Calculated properties

## Ge₂SSe in Pmc2₁, temperature: 600, carriers: holes, doping: 19
AMSET, without screening, in r²SCAN with spin-orbit coupling results
hole mobility at 600 K (AMSET): 9 cm²/Vs
AMSET-predicted Seebeck coefficient α at nh = 10¹⁹ cm⁻³ and T = 600 K: 468 μV/K
peak thermoelectric power factor (PF) for holes calculated with AMSET at 600 K: 14.7 μW/(cm K²)

## HgSb₃Zn₂ in P2₁/c
AMSET without the carriers' screening of phonons (r²SCAN's bands fitted to HSE06's, with spin-orbit coupling) results
hole mobility at 600 K (AMSET): 64 cm²/Vs
peak thermoelectric power factor (PF) for holes calculated with AMSET at 600 K: 39.0 μW/(cm K²)
AMSET-predicted Seebeck coefficient α at nh = 10¹⁹ cm⁻³ and T = 600 K: 405 μV/K
ZT_max (p-type, T = 600 K, κph assumed): 1.39
hole drift mobility along the second-best axis at T = 600 K from AMSET: 49 cm²/Vs
inverse hole lifetime due to polar phonons in the impurity-free crystal at 600 K: 38.9 per ps

## Ru2GeSi in P21, temperature: 600, carriers: holes, doping: 19
AMSET, without screening, in r²SCAN with spin-orbit coupling results
hole mobility at 600 K (AMSET): 21 cm²/Vs
AMSET-predicted Seebeck coefficient α at nh = 10¹⁹ cm⁻³ and T = 600 K: -41 μV/K
peak thermoelectric power factor (PF) for holes calculated with AMSET at 600 K: 85.5 μW/(cm K²)

## Ag₂CuTaTe₄ in P4̄2m, temperature: 600, bands: hse06, carriers: holes, doping: 19
AMSET without the carriers' screening of phonons (r²SCAN's bands fitted to HSE06's, with spin-orbit coupling) results
hole mobility at 600 K (AMSET): 56 cm²/Vs
hole drift mobility along the second-best axis at T = 600 K from AMSET: 69 cm²/Vs
fraction of hole scattering due to polar phonons in the pure crystal at 600 K: 87 %
inverse hole lifetime due to polar phonons in the impurity-free crystal at 600 K: 39.4 per ps
hole drift mobility μ computed using AMSET at a carrier density of 10¹⁹ cm⁻³ and 600 K: 35 cm²/Vs
p-type conductivity at p = 10¹⁹ cm⁻³ and 600 K (AMSET): 56 S/cm

## NaZnSnSb in P212121, temperature: 600, bands: hse06, carriers: holes, doping: 19
AMSET without the carriers' screening of phonons (r²SCAN's bands fitted to HSE06's, with spin-orbit coupling) results
hole mobility at 600 K (AMSET): 69 cm²/Vs
hole drift mobility along the second-best axis at T = 600 K from AMSET: 82 cm²/Vs
fraction of hole scattering due to polar phonons in the pure crystal at 600 K: 87 %
inverse hole lifetime due to polar phonons in the impurity-free crystal at 600 K: 52.1 per ps
hole drift mobility μ computed using AMSET at a carrier density of 10¹⁹ cm⁻³ and 600 K: 57 cm²/Vs
p-type conductivity at p = 10¹⁹ cm⁻³ and 600 K (AMSET): 92 S/cm

## CuIrLiRhSn₂Zr₂ in R3m
AMSET without the carriers' screening of phonons (r²SCAN's bands fitted to HSE06's, with spin-orbit coupling) results
hole mobility at 600 K (AMSET): 14 cm²/Vs
peak thermoelectric power factor (PF) for holes calculated with AMSET at 600 K: 39.5 μW/(cm K²)
AMSET-predicted Seebeck coefficient α at nh = 10¹⁹ cm⁻³ and T = 600 K: 525 μV/K
ZT_max (p-type, T = 600 K, κph assumed): 1.23
hole drift mobility along the second-best axis at T = 600 K from AMSET: 17 cm²/Vs
inverse hole lifetime due to polar phonons in the impurity-free crystal at 600 K: 94.8 per ps

## InLiMg₂Sb₄ in Pc, temperature: 600, bands: hse06, carriers: holes, doping: 19
AMSET without the carriers' screening of phonons (r²SCAN's bands fitted to HSE06's, with spin-orbit coupling) results
hole mobility at 600 K (AMSET): 36 cm²/Vs
hole drift mobility along the second-best axis at T = 600 K from AMSET: 34 cm²/Vs
fraction of hole scattering due to polar phonons in the pure crystal at 600 K: 96 %
inverse hole lifetime due to polar phonons in the impurity-free crystal at 600 K: 78.6 per ps
hole drift mobility μ computed using AMSET at a carrier density of 10¹⁹ cm⁻³ and 600 K: 32 cm²/Vs
p-type conductivity at p = 10¹⁹ cm⁻³ and 600 K (AMSET): 51 S/cm

## CuNbTe₆W₂ in Cmc2₁, temperature: 600, bands: hse06, carriers: holes, doping: 19
AMSET without the carriers' screening of phonons (r²SCAN's bands fitted to HSE06's, with spin-orbit coupling) results
hole mobility at 600 K (AMSET): 139 cm²/Vs
hole drift mobility along the second-best axis at T = 600 K from AMSET: 169 cm²/Vs
fraction of hole scattering due to polar phonons in the pure crystal at 600 K: 76 %
inverse hole lifetime due to polar phonons in the impurity-free crystal at 600 K: 13.4 per ps
hole drift mobility μ computed using AMSET at a carrier density of 10¹⁹ cm⁻³ and 600 K: 91 cm²/Vs
p-type conductivity at p = 10¹⁹ cm⁻³ and 600 K (AMSET): 145 S/cm

## CuIr₂LiSn₂Zr₂ in R3m, temperature: 600, bands: hse06, carriers: holes, doping: 19
AMSET without the carriers' screening of phonons (r²SCAN's bands fitted to HSE06's, with spin-orbit coupling) results
hole mobility at 600 K (AMSET): 18 cm²/Vs
hole drift mobility along the second-best axis at T = 600 K from AMSET: 18 cm²/Vs
fraction of hole scattering due to polar phonons in the pure crystal at 600 K: 93 %
inverse hole lifetime due to polar phonons in the impurity-free crystal at 600 K: 96.6 per ps
hole drift mobility μ computed using AMSET at a carrier density of 10¹⁹ cm⁻³ and 600 K: 17 cm²/Vs
p-type conductivity at p = 10¹⁹ cm⁻³ and 600 K (AMSET): 27 S/cm

## AsSiTe₃ in R3̄, temperature: 600, bands: hse06, carriers: holes, doping: 19
AMSET without the carriers' screening of phonons (r²SCAN's bands fitted to HSE06's, with spin-orbit coupling) results
hole mobility at 600 K (AMSET): 14 cm²/Vs
hole drift mobility along the second-best axis at T = 600 K from AMSET: 14 cm²/Vs
fraction of hole scattering due to polar phonons in the pure crystal at 600 K: 95 %
inverse hole lifetime due to polar phonons in the impurity-free crystal at 600 K: 147.9 per ps
hole drift mobility μ computed using AMSET at a carrier density of 10¹⁹ cm⁻³ and 600 K: 13 cm²/Vs
p-type conductivity at p = 10¹⁹ cm⁻³ and 600 K (AMSET): 22 S/cm

## Cd2Ni3O8 in C2/m, temperature: 600, bands: hse06, carriers: holes, doping: 19
AMSET without the carriers' screening of phonons (r²SCAN's bands fitted to HSE06's, with spin-orbit coupling) results
hole mobility at 600 K (AMSET): 2 cm²/Vs
hole drift mobility along the second-best axis at T = 600 K from AMSET: 3 cm²/Vs
fraction of hole scattering due to polar phonons in the pure crystal at 600 K: 96 %
inverse hole lifetime due to polar phonons in the impurity-free crystal at 600 K: 197.6 per ps
hole drift mobility μ computed using AMSET at a carrier density of 10¹⁹ cm⁻³ and 600 K: 2 cm²/Vs
p-type conductivity at p = 10¹⁹ cm⁻³ and 600 K (AMSET): 3 S/cm

## Cu4MgNb2Te8 in I-4m2, temperature: 600, bands: hse06, carriers: holes, doping: 19
AMSET without the carriers' screening of phonons (r²SCAN's bands fitted to HSE06's, with spin-orbit coupling) results
hole mobility at 600 K (AMSET): 32 cm²/Vs
hole drift mobility along the second-best axis at T = 600 K from AMSET: 45 cm²/Vs
fraction of hole scattering due to polar phonons in the pure crystal at 600 K: 91 %
inverse hole lifetime due to polar phonons in the impurity-free crystal at 600 K: 59.6 per ps
hole drift mobility μ computed using AMSET at a carrier density of 10¹⁹ cm⁻³ and 600 K: 21 cm²/Vs
p-type conductivity at p = 10¹⁹ cm⁻³ and 600 K (AMSET): 33 S/cm